Computed values

When ZnTlAlSe3Te (space group P1) (-0.5% biaxial strain in the (001) plane) is calculated with PET-MAD-S 1.6 (machine-learned potential), the lowest optical phonon frequency at Γ (imaginary shown as negative) is 57.65 cm-1. We ran SevenNet-l3i5 (machine-learned potential) on Co2SbSiY (space group I4mm) and found that its C44 is 52.37 GPa, its νH is 0.330, its longitudinal wave velocity of the polycrystalline aggregate is 5.016 km s⁻¹, its shear sound speed (polycrystalline) is 2.526 km s⁻¹ and its Debye temperature ΘD from the average sound velocity is 330.2 K. When CrCu3Se2Te2 (space group Cmm2) is calculated with HISS, the computed energy band gap is 0.00 eV. We ran PET-OMAD-S (machine-learned potential) on Ga4Al2BAs7 (space group R3m) and found that its B0 is 70 GPa. We ran DFT (r2SCAN) on PdPtAgGa (space group I4/mmm) (-2% biaxial strain in the (001) plane) and found that its mean atomic volume is 15.1 Å3/atom. We ran DFT (r2SCAN) on TiWTaC3 (space group P3m1) and found that its a is 3.101 Å, its c lattice constant is 7.587 Å, its density is 11.79 g/cm^3 and its mean nearest-neighbour (NN) spacing is 2.185 Å. When B4NiW3 (space group Cm) (+5.4% shear strain between [100] and [010]) is calculated with DFT (PBEsol), the lowest optical phonon frequency at Γ (imaginary shown as negative) is 96.01 cm-1. We ran PET-OMat-S+D3(BJ) (machine-learned potential) on P (space group R-3m) (at 6 GPa) and found that its lowest optical phonon frequency at Γ (imaginary shown as negative) is 100.0 cm-1.